Within r²SCAN, IrRu3O8 [R-3] is found to have an energy of mixing from RuO2 and IrO2 in the Pa-3 structure of -12.59 meV/atom.